DFT results

Within DFT-r2SCAN, cubic PdCo7 in Fm-3m, no. 225 is found to have a permittivity at 633 nm (ε1) of -7.7 and a permittivity at 633 nm (ε2) of 18. Within DFT-r2SCAN, orthorhombic Pt4La3Sb4 in Immm, no. 71 is found to have a permittivity at 633 nm (ε1) of 4.2 and a permittivity at 633 nm (ε2) of 15. Y4GaPS2 in P2/m was studied in DFT-r2SCAN, where its permittivity at 633 nm (ε1) equals 2.5 and its permittivity at 633 nm (ε2) equals 8.6. Within DFT-r2SCAN, CaZn4Ge3 in P4/mmm is found to have a permittivity at 633 nm (ε1) of 8.4 and a permittivity at 633 nm (ε2) of 24. rhombohedral La3SrBa4Te8 in R-3m, no. 166 was studied in r2SCAN+rVV10, where its permittivity at 633 nm (ε1) equals 3.4 and its permittivity at 633 nm (ε2) equals 0.90. cubic AuAgZr6 in Pm-3, no. 200 was studied in DFT-r2SCAN, where its permittivity at 633 nm (ε1) equals -15 and its permittivity at 633 nm (ε2) equals 24. monoclinic IrRuNi2 in Cm, no. 8 was studied in DFT-r2SCAN, where its permittivity at 633 nm (ε1) equals -29 and its permittivity at 633 nm (ε2) equals 40. Zr2CO in C2/c was studied in DFT-r2SCAN, where its permittivity at 633 nm (ε1) equals -11 and its permittivity at 633 nm (ε2) equals 10. Within DFT-r2SCAN, rhombohedral In2Ag2Ca2Ba in R-3m, no. 166 is found to have a permittivity at 633 nm (ε1) of -6.6 and a permittivity at 633 nm (ε2) of 13. tetragonal AuPdCo in P4/nmm, no. 129 was studied in DFT-r2SCAN, where its permittivity at 633 nm (ε1) equals -13 and its permittivity at 633 nm (ε2) equals 18. orthorhombic Zn6Mg6Sc in Immm, no. 71 was studied in DFT-r2SCAN, where its permittivity at 633 nm (ε1) equals -21 and its permittivity at 633 nm (ε2) equals 32. tetragonal Cu4YLa3 in P4/mmm, no. 123 was studied in DFT-r2SCAN, where its permittivity at 633 nm (ε1) equals -2.3 and its permittivity at 633 nm (ε2) equals 12.